Simulation summary

According to DFT (PBEsol), cubic SrMgIn$_2$ [Fm$\bar{3}$m] has a compression modulus of 37 GPa.

According to HSE06 hybrid DFT, Cs$_2$KCuF$_6$ double perovskite (-2.4% biaxial strain in the (111) plane, other dimensions held) (remark: without LO-TO splitting) has a top zone-centre optical mode of 512 1/cm.

According to DFT (PBEsol), trigonal KInW$_2$O$_8$ [P$\bar{3}$m1] (on the lattice of RbInW2O8) (remark: without LO-TO splitting) has a top zone-centre optical mode of 992 1/cm.

At the HSE12s level, monoclinic Cu$_2$HgGeS$_3$Te [Cm] (remark: doubtful) shows a harmonic mean of the directional hole effective masses of 0.366 m_0.

At the r2SCAN meta-GGA level, BaScS2F [P4/mmm] shows a formation energy from the elements of -2.93 eV atom⁻¹.

At the HSE06 hybrid DFT level, monoclinic CsLiO$_2$Cl [Cm] shows a D(E) averaged from about 0.2 eV below to about 0.2 eV above E$_F$ of 0.209 states/eV per atom, a Hill-averaged shear modulus G$_H$ of 5.23 GPa, a polycrystalline Young's modulus (Hill) of 14.14 GPa, a ν$_{VRH}$ of 0.353, a longitudinal acoustic velocity (polycrystalline average) of 2.845 km s⁻¹ and a speed of sound (shear waves, polycrystal) of 1.357 km s⁻¹.

At the HSE06 hybrid DFT level, La2AsTe [R-3m] (+1% biaxial strain in the (11-20) plane, other dimensions held) (remark: without LO-TO splitting) shows a top zone-centre optical mode of 170 1/cm.

At the r2SCAN meta-GGA level, tetragonal TiNbVBi [I4/mmm] (-0.5% biaxial strain in the (100) plane) shows a min. optical phonon freq. at Γ (imag. as negative) of 74.61 1/cm.

At the HSE06 hybrid DFT level, tetragonal MoMnFeAl [P4mm] shows a Debye temperature from elastic wave velocities of 638.8 K.

According to HSE06 hybrid DFT, CaPd2Sn [R-3m] has an elastic tensor component C$_{13}$ of 22.69 GPa, an elastic tensor component C$_{33}$ of 41.88 GPa, an elastic tensor component C$_{44}$ of 22.29 GPa, a ν$_{VRH}$ of 0.256, a longitudinal acoustic velocity (polycrystalline average) of 3.590 km s⁻¹ and a speed of sound (shear waves, polycrystal) of 2.056 km s⁻¹.

According to LDA (VWN), BaSr3Te2Br4 [Pm] (remark: doubtful: it includes the strain energy of another functional's geometry) has a mixing enthalpy with respect to R$\bar{3}$m Sr$_2$TeBr$_2$ and R$\bar{3}$m Ba$_2$TeBr$_2$ of 3.366 meV per atom.

According to PBEsol+DMFT, tetragonal TiRhAl$_2$ [P4mm] has a max. long-lived d moment (PM state) of 0.206 Bohr magnetons, a largest instantaneous d-shell moment m$_{inst}$ of 1.644 Bohr magnetons and a quasiparticle mass enhancement of 1.159.

At the MACE-MPA-0 (machine-learned potential) level, tetragonal In$_2$PBi [I$\bar{4}$2d] shows a mean atomic volume of 32.4 A^3/atom.

According to DFT (PBEsol), orthorhombic ordered SrRu$_2$Si$_{1.5}$Ge$_{0.5}$ [Amm2] (at 7.5 GPa) (remark: without LO-TO splitting) has a top zone-centre optical mode of 423 1/cm.

At the DFT (PBEsol) level, Rh2Cu3 [R-3m] (+0.5% biaxial strain in the (0001) plane) shows a mean atomic volume of 12.5 A^3/atom.

At the DD-RSH-CAM level, CaCdOTe [P63mc] shows a calculated smallest direct gap of 1.781 eV.